## bond-breaking step SiH4* → SiH3* + hydrogen adatom on molybdenum (110) with a preadsorbed N(CH3)2 density of 4.5 nm⁻², simulation cell of 1.12 nm² in the surface plane
rev-vdW-DF2 results
remark: this method missed its lab check on clean surfaces' barriers; the layer rearranges into a higher form than its reference, and a lower one may exist
reverse activation barrier from the separately adsorbed products: 1.37 eV
energy of the transition state relative to the gas-phase reactant: -0.86 eV

## RuO3(a) → RuO2(a) + O(a) on the Ru(0001) surface with a preadsorbed silicon density of 15.7 atoms/nm², simulation cell of 1.02 nm² in the surface plane
RPBE//rev-vdW-DF2 results
remark: the barrier may be far too high, as the path may not begin at the reactant's lowest pose; the layer is metastable; only an estimate, as no saddle converged
reverse activation barrier from the separately adsorbed products: 1.30 eV
energy of the transition state relative to the gas-phase reactant: -4.22 eV
energy of the transition state less that on the clean surface, both relative to the gas: -1.13 eV

## Rh(CO)4* → Rh(CO)3* + CO* on Rh(111) precovered with 4.0 O atoms/nm², simulation cell of 1.01 nm² in the surface plane
rev-vdW-DF2 results
remark: this method missed its lab check on clean surfaces' barriers; the layer rearranges into a higher form than its reference, and a lower one may exist; the search may have missed a lower arrangement of the layer
reverse activation barrier from the separately adsorbed products: 0.61 eV

## decomposition of adsorbed SiF3CH3 to adsorbed SiF2CH3 and adsorbed F on silicon-terminated tetragonal MoSi2(112) with 14.5 preadsorbed fluorine atoms per square nanometer, simulation cell of 1.24 nm² in the surface plane
rev-vdW-DF2 results
remark: this method missed its lab check on clean surfaces' barriers; the surface itself rearranges; the layer rearranges into a higher form than its reference, and a lower one may exist; an adsorbed state may be short-lived; the layer has a lower arrangement that the search missed; counts from the reactant's rearranged layer; the top may be too high, as its layer is in a higher form than the reactant's; may include a further rebuilding of the surface
reverse activation barrier from the separately adsorbed products: 1.20 eV